Computed values

## amorphous Y2O3 network, reaction Y-O + HBr → Y-Br + H-O of one molecule with one Y-O bond, at one 2.2 Å bond picked for a low transition state, with the attacked Y bonded to 6 O, and the leaving O to 4 Y at angles of 92°, 113° and 136° to the bond, in the product
r²SCAN+rVV10 results
remark: a learned potential made the glass; other bonds change too; the molecule falls apart with no barrier
QTAIM charge of the attacked Y center: 2.15 e
q_Bader(leaving O): -1.39 e
Bader charge of the bromine from the molecule: -0.75 e
Bader effective charge of the H atom that undergoes transfer: 0.58 e